Calculated properties

* amorphous InGaZnO4 with a low mass density of 5.53 g cm⁻³, O atom (bonded to 1 In and 2 Ga; 3.00 Å from the defect) at interstitial H (charge -1; as H on metal; nearest metals In at 1.9 Å, In at 2.0 Å, Zn at 2.2 Å, Ga at 3.2 Å and Zn at 3.3 Å): LAK on r2SCAN geometries (remark: such values missed their lab check; a learned potential made the glass; usually not the lowest form at this charge; the sign means little, as η is near 1) quadrupole coupling C_Q of ¹⁷O 4.44 MHz